{"formula": "Ba6SbS4", "sg": "Cmcm", "xc": "r2SCAN+rVV10", "DOS at the Fermi level [per eV per atom]": 0.16}
{"formula": "MnV2Br6", "sg": "C2/m", "xc": "HSE06", "max abs(m) in Mn atomic spheres [μB]": 4.54, "max abs(m) in V atomic spheres [μB]": 2.58}
{"formula": "trigonal SrPdIrO6", "sg": "No. 163", "xc": "r2SCAN", "in-plane electron effective mass m*ab [m₀]": 17}
{"formula": "monoclinic CuMg5Cl12", "sg": "No. 12", "xc": "r2SCAN+U+rVV10", "mean Bader atomic volume of copper [Å^3]": 10.5, "mean Bader atomic volume of magnesium [Å^3]": 5.4, "mean Bader atomic volume of chlorine [Å^3]": 29.6}